Computed values

1. hexagonal La₂O₃ (P-3m1), F_{O}-V_{O} associate, charge -1, spin 1, on the O site with 6 La at a mean 2.73 Å and the O site with 4 La at a mean 2.39 Å, about Cs symmetry, nucleus: La with 5 O at 2.31 to 2.84 Å and 1 F at 2.95 Å, 3.81 Å from the atom with the most spin, mean of 2 alike: r2SCAN on HSE06 geometries (remark: hardly checked against measurements for such a metal; the orbital term is left out, and may be large; the isotropic part lacks core polarization) A_iso(¹³⁹La) 29.3 MHz, anisotropic ¹³⁹La hyperfine coupling constant b (A∥ = a + 2b) -7.89 MHz